Simulation summary

HgSnSe2 in P63mc by r²SCAN+rVV10 (remark: without LO-TO splitting) -> ω_max(Γ) 197 1/cm